formula, case, theory, remark, number of contacts per unit area between film Ga and electrode Si atoms [per nm²], d_min(Ga_film–Si_electrode) [angstrom], average Ga(film)–Si(electrode) bond length [angstrom], number of contacts per unit area between film Sc and electrode Co atoms [per nm²], d_min(Sc_film–Co_electrode) [angstrom], average Sc(film)–Co(electrode) bond length [angstrom]
a shorted capacitor of wurtzite Ga0.67Sc0.33N (0001) between Si-ended CoSi2(111) electrodes, "8 cation planes thick, ordered alloy with zigzag chains of the rarer cation, fluorite-type CoSi2 strained to fit the film, abrupt single-domain model, at the interface that the polarization points away from", r2SCAN+rVV10, not checked against measurements, 1.2, 2.55, 2.55, 3.5, 2.73, 2.81